Computed values

## LuNbOs2 (space group P4/mmm), 189Os Mössbauer spectrum
r2SCAN results
signed quadrupole coupling constant (QCC) of Os: 4.11 mm/s
principal component of the electric field gradient at the osmium site: 5.77 ×10²¹ V/m²
Os quadrupolar asymmetry parameter ηQ: 0.00